Simulation summary

Formula & System & Theory & Remark & ¹⁷O NMR quadrupolar coupling parameter C_Q [MHz] & Asymmetry parameter η of the electric field gradient tensor \\
\hline
amorphous In-Zn oxide (In:Zn = 1:1) & O atom (bonded to 2 In and 2 Zn; to 1 In and 2 Zn without the defect; 2.69 Å from the defect) at interstitial H (charge -1; as H on metal; nearest metals In at 1.8 Å, Zn at 2.3 Å, Zn at 2.7 Å, Zn at 2.9 Å and Zn at 3.0 Å) & r2SCAN meta-GGA & such values missed their lab check; a learned potential made the glass; usually not the lowest form at this charge; includes a lasting rearrangement of the glass; the sign means little, as η is near 1 & -2.19 & 0.98 \\